r2SCAN+rVV10 run on SnLuKO4 [#59] finished: density = 5.66 g cm⁻³, signed distance to the hull of all other phases (positive above) = 89 meV atom⁻¹, crystal binding energy relative to isolated atoms = 5.46 eV/atom
r2SCAN+rVV10 run on Al2GeSe4 [#1] finished: density = 4.08 g cm⁻³, signed distance to the hull of all other phases (positive above) = 90 meV atom⁻¹, crystal binding energy relative to isolated atoms = 3.88 eV/atom
DFT-r2SCAN run on IrRhHoSi2 [#129] finished: density = 10.61 g cm⁻³, signed distance to the hull of all other phases (positive above) = 6 meV atom⁻¹, DOS at the Fermi level = 0.39 per eV per atom
DFT-r2SCAN run on RhB3S3 [#8] finished: density = 4.52 g cm⁻³, signed distance to the hull of all other phases (positive above) = 145 meV atom⁻¹, crystal binding energy relative to isolated atoms = 5.04 eV/atom